Formula	Space group	Functional	Result
SnSeS	P63mc	r2SCAN+rVV10	tin electric field gradient (V_zz) 0.68 ×10²¹ V/m²; η of the EFG at Sn 0.00; selenium electric field gradient (V_zz) -5.67 ×10²¹ V/m²; η of the EFG at Se 0.00; sulfur electric field gradient (V_zz) -5.90 ×10²¹ V/m²; η of the EFG at S 0.00
rhombohedral ScHf2Ir4Zn	R-3m	r2SCAN meta-GGA	saturation magnetic polarisation J_s 0.079 T; DOS spin polarization at E_F 63 %
tetragonal Ca2PtZn3Ge4	P-4m2	r2SCAN meta-GGA	CIE L* 76; a* (CIELAB colour) 3; CIELAB yellow-blue coordinate b* -1; CIELAB chroma C* 3
ScInSnF6	P3m1	r2SCAN+rVV10	3d orbital population per Sc atom (occupied states) 1.0; centre of gravity of the occupied Sc 3d states with respect to the top of the valence band -5.35 eV; 5s orbital population per In atom (occupied states) 1.8; centre of gravity of the occupied In 5s states with respect to the top of the valence band -0.91 eV; 5p orbital population per In atom (occupied states) 0.5; centre of gravity of the occupied In 5p states with respect to the top of the valence band -3.97 eV
Sc3Co7Zn2	R-3m	r2SCAN meta-GGA	minimum Co–Co interatomic distance 2.42 Å; nearest-neighbour bond length d(Co–Zn) 2.49 Å; nearest-neighbour bond length d(Sc–Co) 2.78 Å; nearest-neighbour bond length d(Sc–Zn) 2.81 Å
A15 Ti3Hg	Pm-3n	r2SCAN meta-GGA	formation energy -0.1 eV atom⁻¹
triclinic C6H7ClN2O2	P-1	r2SCAN+rVV10	average net Bader charge per C atom 0.57 e; average net Bader charge per H atom 0.36 e; average net Bader charge per O atom -1.23 e; average net Bader charge per N atom -1.35 e; average net Bader charge per Cl atom -0.75 e
cubic Ti5Re24	I-43m	r2SCAN meta-GGA	plasma energy 1.68 eV; √⟨v_F²⟩ 1.35 ×10⁵ m/s; interconnect figure of merit ρλ 25.7 ×10⁻¹⁶ Ω m²
K2CeAs2O6	P-3m1	r2SCAN meta-GGA	abs(C_Q) for O 5.75 MHz; frequency of the uppermost O NQR line 1.72 MHz
TlBr3	R-3	r2SCAN with spin–orbit coupling	valence-band spin splitting 0.00 meV; valence-band spin-splitting coefficient α 0.00 eV Å; spin-splitting energy ΔE (CB) 0.00 meV; conduction band spin splitting parameter α_c 0.00 eV Å
monoclinic K3ScU2Se6	C2/m	r2SCAN+rVV10	atomic volume 29 Å³ per atom
tetragonal Ni2CuAl	P4/mmm	r2SCAN meta-GGA	Fermi-level density of states 0.23 per eV per atom
rhombohedral Ba3Te2O9	R-3c	r2SCAN meta-GGA	computed minimum vertical gap between the valence and conduction bands 3.40 eV; computed band gap including spin-orbit coupling 3.41 eV
monoclinic Ba4TeSeAt2	P2/m	r2SCAN+rVV10	atomic volume 42 Å³ per atom
monoclinic C5H7N3O2S	P2_1/c	r2SCAN+rVV10	2p orbital population per N atom (occupied states) 3.3; centre of gravity of the occupied N 2p states with respect to the top of the valence band -6.11 eV; 3p orbital population per S atom (occupied states) 4.4; centre of gravity of the occupied S 3p states with respect to the top of the valence band -1.48 eV
tetragonal LaRh2SnGe	P4/nmm	r2SCAN meta-GGA	atomic volume 20 Å³ per atom